## diamond cubic Si (space group Fd-3m), defect pair of substitutional tellurium and substitutional sulfur (Te_Si–S_Si), charge +1, spin 1/2, about Cs symmetry
DD-PBE0 on HSE06 geometries results
remark: probably depends on the cell's size; sensitive to the k-mesh
net spin on all the S atoms: 0.03 electrons
net spin on all the Si atoms: 0.96 electrons
net spin on all the Te atoms: 0.01 electrons